DFT results

K7GaAs2 (C2/m) by r²SCAN => formation energy per atom -0.3 eV per atom
Lu2Cu6ScIn3O12 (P-31m) by r2SCAN+U => K0 138 GPa
CsCoO2 (Cmcm) by r2SCAN+U => crystallographic density Dx 4.18 g/cm3
Ba13GeO14 (P21/m), gap: HSE06, wavelength: 589, thickness: 500 by an independent-particle absorption spectrum (r2SCAN, shifted to HSE06's gap) => theoretical absorption onset relative to the band gap 0.39 eV, refractive index at a wavelength of 589 nm 2.05, birefringence (λ = 589 nm) 0.169